{"formula": "BaGeOTeSe", "sg": "P2_12_12_1", "xc": "HSE06+D3", "calculated least direct gap [eV]": 2.80, "density [g/cm³]": 5.50, "energy above competing phases [meV/atom]": -16}
{"formula": "ScZrAl4", "sg": "F-43m", "xc": "r2SCAN", "formation energy [eV/atom]": -0.57}
{"formula": "Sr2BiTaO6", "sg": "R3", "xc": "HSE06", "formation energy [eV/atom]": -2.57}
{"formula": "K3ZnP2H", "sg": "Cm", "xc": "r2SCAN", "density [g/cm³]": 1.80, "energy above competing phases [meV/atom]": 96, "cohesive energy [eV/atom]": 2.30}